DFT results

compound, space group, case, functional, remark, result
Fe2ZrSr3O9, "P-3m1, No. 164", "Mn_Fe defect, on 1 of 6 sublattice sites", r2SCAN, -, average DOS within approximately ±0.4 eV of the Fermi level 0.066 states/eV per atom; spin polarization around the Fermi energy 70.59 %; total magnetic moment per cell 23 μB; maximum atom-resolved spin moment 3.619 μB
Ba2ZrCrO6, Fm-3m, -, r2SCAN, -, average DOS within approximately ±0.4 eV of the Fermi level 0.325 states/eV per atom; spin polarization around the Fermi energy 99.90 %; maximum atom-resolved spin moment 1.886 μB
PbTl2OsO6, R-3, "Zr substituting for Tl, 1 in 6", PBEsol, doubtful, unit cell dimension a 5.997 Å; relative variation of the volume per atom 0.388 %
Mg3S2Se, Immm, "(100) surface, 3.7 Å film", MS-PBEl, -, ionization potential (IP) 5.6 eV
PbCl2-type EuCl2, -, "Li_i^{0} defect, 24-site supercell, μ_Eu at the Eu-rich limit", MACE-MPA-0 (machine-learned potential), -, E_form 0.2 eV
InZn12, "I4/mmm, No. 139", -, PBEsol, -, average DOS within approximately ±0.4 eV of the Fermi level 0.301 states/eV per atom
CuBa2O3, "Immm, No. 71", -, r2SCAN, "doubtful: a missing or small moment may come from starting with too little spin, or none", average DOS within approximately ±0.4 eV of the Fermi level 0.123 states/eV per atom
TaNi4Cu, F-43m, "Fe substituting for Ni, 1 in 16", HSE06, -, average DOS within approximately ±0.4 eV of the Fermi level 0.399 states/eV per atom; spin polarization around the Fermi energy -6.42 %; total magnetic moment per cell 8.996 μB; maximum atom-resolved spin moment 3.231 μB
MoKCs2Br6, "Fm-3m, No. 225", -, LDA, -, net magnetization 0.3 μB/atom
chalcopyrite CuGaSe2, I-42d, "Rh substituting for Cu, 1 in 8", r2SCAN, -, unit cell dimension a 5.641 Å; c-axis length 11.06 Å; mean distance between the dopant and its 4 nearest neighbours 2.457 Å; relative variation of the volume per atom 0.807 %
Zn5Ti2Si, "Pbam, No. 55", "(100) surface plane, 5.5 Å thick film", rev-vdW-DF2, -, E_vac − E_F 3.8 eV
AgV4Te8, "I-4m2, No. 119", "Se_Te defect (4-fold site), on 1 of 16 sublattice sites", PET-OMat-S (machine-learned potential), -, substitution energy E_sub -0.3 eV
ordered Ta0.5Nb1.5SnO6, "P1, No. 1", -, r2SCAN, -, E_f -2.6 eV atom⁻¹
SrCuO2, Cmcm, "(100) surface, 8.9 Å film", HISS, doubtful: it includes the strain energy of another functional's geometry, γ_surf 1.1 J m⁻²
coloradoite (HgTe), -, "Si_Te defect, on 1 of 27 sublattice sites", LDA, -, calculated ε(lowest unoccupied) − ε(highest occupied) 0.000 eV
HfMoO4, Cmmm, -, r2SCAN+D3(BJ)-ATM, "doubtful: the average over energy may be far from the value at the Fermi level itself, and can even change the other way", average DOS within approximately ±0.4 eV of the Fermi level 0.279 states/eV per atom